DFT results

## PdPt₃Si₄ (space group Amm2)
rSCAN results
density of states within about 0.4 eV of the Fermi energy: 0.156 states/eV per atom